## Ca₂GeO₄ [No. 64]
r²SCAN results
E_form: -2.71 eV per atom

## EuMgAlO₄ [No. 160]
r²SCAN results
E_form: -3.07 eV per atom

## PmCuSi [No. 109]
r²SCAN results
E_form: -0.68 eV per atom

## La₂Zn₃Al [No. 191]
r²SCAN results
E_form: -0.41 eV per atom